Simulation summary

formula  space group  case  functional  remark  result
RuSi (ruthenium monosilicide)  #221  (110) biaxial tension, equal in-plane strains, zero out-of-plane normal stress  DFT-PBEsol  past the first instability in r2SCAN  mean in-plane true stress (at 6% biaxial strain) 19.5 GPa; mean in-plane true stress (at 8% biaxial strain) 22.8 GPa; mean in-plane true stress (at 10% biaxial strain) 24.7 GPa; mean in-plane true stress (at 12% biaxial strain) 25.4 GPa; mean in-plane true stress (at 14% biaxial strain) 24.7 GPa
LiTaO₃ (lithium metatantalate)  #161  structure type LiNbO₃, equal biaxial tensile strain parallel to (11-20), stress-free along the normal  DFT (r2SCAN)  past the first instability in r2SCAN  mean in-plane true stress (at 16.5% biaxial strain) 16.8 GPa; mean in-plane true stress (at 17% biaxial strain) 16.3 GPa; mean in-plane true stress (at 18% biaxial strain) 8.98 GPa
TaAl₃ (tantalum trialuminide)  #139  D0₂₂, isotropic in-plane tension of (110), free to relax along the normal  DFT-PBEsol  past the first instability in r2SCAN  mean in-plane true stress (at 14% biaxial strain) 24.1 GPa; mean in-plane true stress (at 16% biaxial strain) 24.8 GPa; mean in-plane true stress (at 18% biaxial strain) 25.1 GPa; mean in-plane true stress (at 20% biaxial strain) 25.1 GPa; mean in-plane true stress (at 22% biaxial strain) 24.8 GPa; mean in-plane true stress (at 24% biaxial strain) 24.4 GPa